Computed values

We ran PBEsol+U on ScCuV$_{2}$O$_{7}$ (C2) and found that its directional harmonic mean hole mass ⟨1/m$_{h}$*⟩⁻¹ is 5.284 m_e.

We ran TASK on Ga$_{2}$SeTe$_{2}$ (Imm2) (+2.25% [100] uniaxial strain) and found that its directional harmonic mean hole mass ⟨1/m$_{h}$*⟩⁻¹ is 0.782 m_e.

When Hf$_{3}$Zr$_{2}$O$_{10}$ (R$\bar{3}$m) is calculated with r²SCAN, the directional harmonic mean hole mass ⟨1/m$_{h}$*⟩⁻¹ is 0.713 m_e.

When Ba$_{3}$As$_{2}$S$_{8}$ (P$\bar{3}$m1) ((0001)-plane biaxial strain: -0.75%) is calculated with BLYP, the directional harmonic mean hole mass ⟨1/m$_{h}$*⟩⁻¹ is 0.747 m_e.

When SiO$_{2}$ (Pnma) is calculated with revTPSS (remark: doubtful), the directional harmonic mean hole mass ⟨1/m$_{h}$*⟩⁻¹ is 2.962 m_e.

We ran SCAN on RbZn$_{2}$I$_{5}$ (C2) and found that its directional harmonic mean hole mass ⟨1/m$_{h}$*⟩⁻¹ is 1.091 m_e.

When Rb$_{2}$SCl$_{4}$Br$_{2}$ (I4/mmm) is calculated with HLE16, the directional harmonic mean hole mass ⟨1/m$_{h}$*⟩⁻¹ is 2.373 m_e.

We ran r²SCAN on Cu₃K₂RbP₂ (R-3m) (uniaxially strained by +2.25% along [11-20]) and found that its directional harmonic mean hole mass ⟨1/m$_{h}$*⟩⁻¹ is 0.829 m_e, its ΔE vs. the undeformed cell is 1.085 meV/atom and its stress along the uniaxial loading direction (positive for tension) is 0.642 GPa.